Calculated properties

Calculations on one impact of a neutral 25 eV Ar atom on α-quartz SiO₂(0001), geminal silanol density 9.7 nm⁻², loaded with 2.8 nm⁻² HCl (incident along the normal, on a line that passes 1.88 Å from Cl 2.1 Å above the top and 0.48 Å from H 0.6 Å above the top, slab at 0 K) with r2SCAN molecular dynamics (remark: the total energy wasn't well conserved; one trajectory, not a mean) yield a kinetic energy of the retained atoms at the end of the 463 fs run of 4.51 eV, a potential energy change at the end of the simulation (463 fs) of 5.04 eV and a cumulative energy removed by heat-bath damping at the end of the run (t = 463 fs) of 13.46 eV.

Calculations on the first transition state of Ga-O bond breaking in the aqueous etching of Ga₂O₃ by HF (modeled with the GaF₂(H₂O)-OGa(OH)₂(H₂O) cluster) (3 further explicit waters, etchant at 1 mol/L, a path on which the metal first binds the new group; at this point: Ga-F forms and H transfer) with B3LYP-D4/C-PCM yield an unsigned wavenumber of the imaginary mode of 56 cm⁻¹ and an angle between the incoming and leaving groups at the reaction center of 89 °.

Calculations on a 5-layer stack of H-MoTe2 in AbA BcB AbA CaC AbA stacking (sites lettered from the bottom, anions in capitals) with LDA (remark: not checked against measurements; the LDA lacks long-range dispersion) yield a layer-layer binding energy per vdW interface of 13.63 meV/Å^2.

With HSE06 + transition-state theory with r2SCAN prefactors, we obtain for single hydrogen atom at an oxygen vacancy site in amorphous In-Ga-Zn oxide, cation ratio In:Ga:Zn = 3:1:2 (per-site values, averaged) (remark: a learned potential made the glass; not checked against measurements; in r2SCAN it would probably ionise first at some sites) a log10 of the jump rate in Hz at 100 °C, lowest-barrier H hop between metal neighbours, charge state +1 of -7.9, a log10 of the jump rate in Hz at 250 °C, lowest-barrier H hop between metal neighbours, charge state +1 of -2.0 and a log10 of the jump rate in Hz at 400 °C, lowest-barrier H hop between metal neighbours, charge state +1 of 1.2.

Calculations on the H-decorated V_O near the interface between the (100) face of orthorhombic Hf₀.₅Zr₀.₅O₂ and amorphous SiO₂ (d_int = 1.9 Å (in a-SiO₂, from interface #1)) with r2SCAN (remark: one site in one model; the defect moves or rebonds away from this site; a nearby site is lower; a lower state of another sort isn't counted; the passivant doesn't stay bonded at the defect; not checked against measurements) yield a binding energy (positive if bound) relative to interstitial H 2.8 Å into the amorphous SiO2 (Fermi level at the VBM of orthorhombic Hf0.5Zr0.5O2) of -0.04 eV.

With LAK on r2SCAN geometries, we obtain for a Ga atom (bonded to 4 O; 2.77 Å from the defect) at interstitial H (charge -1; as H on metal; nearest metals Ga at 1.7 Å, In at 1.9 Å, Ga at 2.8 Å, Ga at 3.0 Å and Ga at 3.0 Å) in In-Ga-Zn oxide (amorphous, 2:3:1 metal atomic ratio) (remark: such values missed their lab check; a learned potential made the glass; usually not the lowest form at this charge) a nuclear quadrupole coupling constant C_Q of ⁷¹Ga of -11.9 MHz.

Calculations on a Bi dopant on a Zn site (Bi_Zn) in wurtzite ZnO (charge +2, spin 1/2, about C3v symmetry, nucleus: Zn with 4 O at 1.92 to 2.05 Å, 2.05 Å from the atom with the most spin, mean of 6 alike) with DD-PBE0 on HSE06 geometries (remark: the isotropic part lacks core polarization) yield an a_iso(⁶⁷Zn) of -2.80 MHz and a ⁶⁷Zn anisotropic hyperfine constant b (A∥ = a + 2b) of 0.34 MHz.

With r2SCAN+rVV10//rev-vdW-DF2, we obtain for atomic Cu adsorbed on Al-terminated θ-CuAl₂(001) precovered with 19.2 H per nm² (slab cell with a surface area of 1.46 nm²) (remark: the same calculation in rev-vdW-DF2 missed its lab check on clean surfaces; the surface itself rearranges) an adsorption energy difference from the bare surface (positive if weaker) of -0.87 eV.

With HISS, we obtain for the oxygen vacancy near the interface of a HfO₂/SiO₂ bilayer on (001)-oriented Si₀.₇₅Ge₀.₂₅ strained to the lattice parameter of Si (0.9 Å into amorphous SiO₂ from interface 1, the upper Si₀.₇₅Ge₀.₂₅(001) face against SiO₂, site bonded to 2 Si) (remark: one site in one model; shallow levels aren't counted) a stable charge state across the Si₀.₇₅Ge₀.₂₅ band gap of 0.00 e.

With PBEsol on rescaled r2SCAN geometries, we obtain for a pair of substitutional zinc (replacing copper) and interstitial hydrogen atoms in Cu (Fm-3m) (supercell of 108 sites, pair distance 3.10 Å, 3 shared host neighbours, H with 6 neighbouring Cu) (remark: not checked against measurements) a binding energy (positive for attraction) of 0.006 eV.

With RPBE on r2SCAN geometries, we obtain for one impact of a neutral 35 eV Ar atom on restructured variant of non-crystalline Si₃N₄ carrying both NH and F (normal incidence, b(H) = 1.77 Å and b(N) = 1.30 Å, with H 0.7 Å above the top and N at it, Ts = 0 K, taken at maximum projectile force) (remark: not checked against measurements; one trajectory, not a mean; a learned potential made the glass) a system potential energy measured from that of the unperturbed target and the free projectile of 16.54 eV.

Calculations on a Ga dangling bond (backed by three As) near the interface of Al2O3 on In0.5Ga0.5As(110) (1.2 Å into the In0.5Ga0.5As from interface 1, the upper (110) face of In0.5Ga0.5As against Al2O3, total charge +1, reaction: Ga-H + H on an anion → bare Ga + H2) with r2SCAN + harmonic transition-state theory (remark: one path at one site in one model; an end point may not be fully relaxed; only H's modes are counted, with one too many at the saddle; no tunnelling; not checked against measurements) yield a forward kinetic isotope effect, kH/kD, at 125 °C of 1.9 and a forward kinetic isotope effect, kH/kD, at 400 °C of 1.4.

Calculations on an O atom (bonded to 2 Ga and 1 Zn; 3.36 Å from the defect) at interstitial H (charge -1; as a hydroxyl; nearest metals Ga at 2.4 Å, Ga at 2.6 Å, Ga at 2.7 Å, Zn at 3.0 Å and Ga at 3.2 Å) in amorphous Ga-Zn oxide (Ga:Zn = 5:1) with r2SCAN (remark: such values missed their lab check; a learned potential made the glass; metals trap two of the electrons; the sign means little, as η is near 1) yield an oxygen-17 quadrupolar coupling C_Q of -4.11 MHz and an asymmetry parameter η of the electric field gradient tensor of 0.96.

With r2SCAN+rVV10, we obtain for an isolated slab with 6 metal-atom layers built from bulk P21/c Hf₀.₅Zr₀.₅O₂ in the (-111) orientation (Hf and Zr in alternate planes, with 2 H2O taken up on each face, doped with 1 Si for Hf per 44 Å² cell, dopants in the outermost cation layer at the face with the higher vacuum level before doping) (remark: this method missed its lab check; includes a lasting rearrangement of the host) a segregation energy relative to the film center (negative = favorable) of -1.345 eV per Si.

With PW6B95-D3(BJ)//ωB97X-D3(BJ), we obtain for the SiH₂Cl₂···GeH₂ reactant complex on the gas-phase insertion pathway to GeH₃SiHCl₂ (2S+1 = 1) (remark: not checked against measurements) a H − H(separated reactants) at 298 K of -39.3 kJ mol⁻¹.

With harmonic transition-state theory on r2SCAN+rVV10//rev-vdW-DF2, we obtain for the reaction Al(CH3)2Cl* → Al(CH3)2* + Cl* on Al/Ni-terminated NiAl(110) precovered with 3.2 PF3 per nm² (0.94 nm² cell) (remark: the same calculation in rev-vdW-DF2 missed its lab check on clean surfaces' barriers; no saddle was found on the path; may be too fast, as any rise to the separated fragments isn't counted) a log10(sr) at 300 °C, with sr the reactive sticking coefficient without blocking by the layer of 0.0.

With r2SCAN+rVV10, we obtain for SiH₂Cl₂ on 1 ML Cl-capped Ge(111) (one Cl atop each top Ge) (associative (non-dissociative) adsorption at 0.80 nm⁻²) a closest-contact distance between adsorbate Cl and surface Cl atoms not bonded to each other of 3.62 angstrom, a maximum adsorption-induced Si–Cl bond length change of 0.002 angstrom and a maximum adsorption-induced Si–H bond length change of 0.000 angstrom.

With HSE06, we obtain for V_O near an interface of HfO₂/SiO₂/Si(110) (in amorphous SiO₂, 0.2 Å from interface 1 with the upper Si(110) face, site coordinated by 2 Si) (remark: one site in one model; one charge is only metastable; not converged with the cell's size; this method missed its lab check) a (0/-2) charge transition level above the Si VBM of 2.20 eV, an energy from the 0/-2 defect level up to the conduction band minimum of silicon of -1.07 eV, an Et − Ev (0/-2), a-SiO₂ of 5.74 eV, an energy from the 0/-2 transition level up to the amorphous SiO₂ CBM of 1.73 eV, an Et − Ev (0/-2), a-HfO₂ of 5.05 eV and an energy from the 0/-2 transition level up to the amorphous HfO₂ CBM of 0.50 eV.

Calculations on the dissociation of adsorbed SiH into adsorbed H and Si on Pt(111) with rev-vdW-DF2 (remark: not checked against measurements) yield a reaction energy with each species adsorbed separately of -0.02 eV.

With r2SCAN, we obtain for a Zn atom (bonded to 4 O; 2.40 Å from the defect) at interstitial H (charge -1; as a hydroxyl; nearest metals Zn at 2.4 Å, Ga at 2.5 Å, Ga at 2.5 Å, Ga at 2.6 Å and Zn at 3.3 Å) in In-Ga-Zn oxide (amorphous, 2:1:3 metal atomic ratio) (remark: not checked against measurements; a learned potential made the glass; metals trap two of the electrons, and in HSE06 such forms are almost never as stable as charge +1; includes a lasting rearrangement of the glass; without the cell's charged background, about 0.2 eV higher per unit of positive charge; with the core hole its sign may differ) a Zn 1s BE shift (initial state only) vs. mean Zn BE of the defect-free film of 0.18 eV and a Zn 1s binding energy shift in the initial-state approximation, relative to the same atom without the defect of 0.24 eV.

With r2SCAN, we obtain for a complex of a C dopant on a S site and a F dopant on a S site (C_S–F_S) in molybdenite (MoS₂) (P6₃/mmc) (2H polytype, at the measured lattice, charge -1, Cs symmetry, local vibrational mode: the 2nd highest of 4) a fraction of the mode's kinetic energy localized on the defect's C atom of 0.93, a greater of the fractional contributions to the mode kinetic energy from the 2 Mo neighbours 1.99 Å away from the C of the defect of 0.03, a mode KE fraction on one Mo at 1.99 Å from defect C (lower of 2 values) of 0.02 and a vibration angle of the defect's C atom with respect to the c-axis of 90 °.

With r2SCAN+rVV10, we obtain for the reaction O-H* + O-SiH2(NEt2)* → (O)2SiH2* + HNEt2 (later ligand exchange; following O-H* + SiH2(NEt2)2 → O-SiH2(NEt2)* + HNEt2; the grafted Si is bonded to one O of the surface) on hydroxylated monoclinic HfO₂(-111) surface bearing 2.3 terminal OH and 2.3 bridging OH per nm² (A_cell = 1.31 nm²) (remark: other bonds change too) a change in outward dipole moment per cell from the initial surface to the transition state of 0.06 e Å, a highest occupied level of the slab relative to the vacuum level after the reaction and removal of any gaseous product of -6.86 eV, a slab ε_LUMO referenced to the vacuum level (after the step, any evolved gas removed) of -2.24 eV and a reaction-induced change in the cell's outward surface dipole, with any gaseous byproduct removed, relative to the surface before the step of -0.22 e Å.

Calculations on polar orthorhombic (Pca21) ZrO₂ with La on 3.12% of the cation sites and H on 1.56% of the anion sites (σ = 0, one Zr₃₁LaO₆₃H SQS supercell, coherent polarization reversal with polar/spacer layer exchange) with r2SCAN (remark: not checked against measurements) yield a ferroelectric switching barrier of 47.2 meV per formula unit, a total energy change on polarization reversal with the dopant configuration frozen of 14.3 meV per formula unit and a spontaneous polarisation along c, taken as half the switched charge of 49.4 μC/cm².

With r2SCAN+rVV10//rev-vdW-DF2, we obtain for H–O bond cleavage in adsorbed OH, leaving H* and O*, on CoSi₂(110) with mixed Co/Si termination (remark: the same calculation in rev-vdW-DF2 missed its lab check) a forward barrier Ea,fwd, referenced to the adsorbed reactant of 0.90 eV.

Calculations on atomic C on the TiN(100) surface (C coverage 1.4 atoms/nm², lowest-energy site) with rev-vdW-DF2 (remark: run without spin, though it may be magnetic) yield a lowest of the three C normal-mode frequencies in a rigid host of 192 cm⁻¹, a second lowest of the three C normal-mode frequencies in a rigid host of 195 cm⁻¹ and a C vib. freq. (fixed host, max. of 3 modes) of 985 cm⁻¹.

With HSE06 (partly with r2SCAN force constants) + T-matrix and Boltzmann transport, we obtain for a Sc dopant on a Zn site (Sc_Zn) in GaInZnO₄ (R3m) (ordered approximant, net defect charge +1 e, 1×10²⁶ defects/m³, e-ph scattering omitted) (remark: the same calculation in r2SCAN missed its lab check on dopants that give free carriers; the defect's scattering is probably a little low; the real, disordered material conducts heat much less well) an average phonon-defect scattering rate at 1 THz due to force-constant changes only of 0.037 ns⁻¹, an average phonon-defect scattering rate at 1.5 THz due to force-constant changes only of 0.22 ns⁻¹ and an average phonon-defect scattering rate at 2 THz due to force-constant changes only of 0.81 ns⁻¹.

Calculations on the ALD surface step H₂O* + Cl* → HCl* + OH* on Ru(0001) with 5.9 nm⁻² of preadsorbed Cl (slab cell with a surface area of 1.02 nm²) with harmonic transition-state theory on RPBE//rev-vdW-DF2 yield a lg(kf/s⁻¹) at 200 °C, site-normalised, unit coverages of 0.5, a lg(kf/s⁻¹) at 300 °C, site-normalised, unit coverages of 2.7, a lg(kf/s⁻¹) at 400 °C, site-normalised, unit coverages of 4.3 and a log10 of the site-normalized backward rate constant in s⁻¹ at unit coverages, 300 °C of 13.1.

With HSE06, we obtain for a complex of a Zr dopant on a La site and an O self-interstitial (Zr_La–Oᵢ) in hexagonal La₂O₃ (minimum-energy configuration at every charge state) (remark: not checked against measurements) a (+1/-1) charge transition level above the VBM at -1.5% hydrostatic volume change of 1.944 eV, a (+1/-1) charge transition level above the VBM at +1.5% hydrostatic volume change of 1.903 eV, a defect level E(+1/-1) − Ev, (001) biaxial strain of -2% of 1.858 eV, a defect level E(+1/-1) − Ev, (001) biaxial strain of +2% of 1.892 eV, a (+1/-1) charge transition level above the VBM at -1% strain under uniaxial stress along [100], most favorable defect orientation of 1.914 eV and a (+1/-1) charge transition level above the VBM at +1% strain under uniaxial stress along [100], most favorable defect orientation of 1.930 eV.

With binary-encounter-Bethe (BEB) theory on G0W0 levels//ωB97X-D3(BJ), we obtain for gaseous CMe4 (name: neopentane) (remark: not checked against measurements) an electron collisional ionisation rate coefficient in a Maxwellian plasma with kT_e = 2 eV of 2e-16 m³/s, an electron collisional ionisation rate coefficient in a Maxwellian plasma with kT_e = 3 eV of 2.1e-15 m³/s, an electron collisional ionisation rate coefficient in a Maxwellian plasma with kT_e = 5 eV of 1.7e-14 m³/s and an electron collisional ionisation rate coefficient in a Maxwellian plasma with kT_e = 10 eV of 9.7e-14 m³/s.

With HSE06, we obtain for a complex of a F dopant on an O site and a Ta dopant on a Hf site (F_O–Ta_Hf) in ZrHfO₄ (Pc) (polar orthorhombic phase, Hf and Zr in alternate (001) planes, charge -1, spin 1/2, on the O site with 2 Hf and 2 Zr at a mean 2.19 Å, about C1 symmetry, nucleus: Zr with 6 O at 1.99 to 2.29 Å and 1 F at 2.33 Å, 3.88 Å from the atom with the most spin) (remark: hardly checked against measurements for such a metal; this charge is never the stable one; the isotropic part is numerically unsure by about 3 MHz; the isotropic part lacks core polarization) a smallest-magnitude principal value of the ⁹¹Zr hyperfine tensor of -7.20 MHz, a ⁹¹Zr principal hyperfine coupling constant of intermediate magnitude of -7.72 MHz and a ⁹¹Zr hyperfine interaction tensor eigenvalue of greatest magnitude of -9.92 MHz.

Calculations on TiCl₄-then-Si₃H₈ thermal ALD of TiSi₂ on Si/Ti-terminated C54 TiSi₂(131) (a < b < c) (doses: 10 Pa for 2 s then 100 Pa for 10 s, with 5 s purges) with a mean-field microkinetic model on optB88-vdW//rev-vdW-DF2 (worse than guessing on published processes) (remark: this model missed its lab check; some by-products' volatility is assumed; no growth of TiSi2; that may be false, as this functional puts deposition too far uphill) yield a net growth per cycle (GPC) of Si at 100 °C of 0.00 atoms/nm², a net growth per cycle (GPC) of Ti at 100 °C of 0.00 atoms/nm², a net growth per cycle (GPC) of Si at 200 °C of 0.00 atoms/nm², a net growth per cycle (GPC) of Ti at 200 °C of 0.00 atoms/nm², a net growth per cycle (GPC) of Si at 300 °C of 0.00 atoms/nm² and a net growth per cycle (GPC) of Ti at 300 °C of 0.00 atoms/nm².

With r2SCAN with semicore states, we obtain for an O atom (bonded to 3 Ga at 1.87 to 1.98 Å) in indium gallium oxide (amorphous, 1 In per 2 Ga) (non-defective cell, melt-quench realization 6) (remark: such values missed their lab check; a learned potential made the glass) an oxygen-17 quadrupolar coupling C_Q of 5.11 MHz.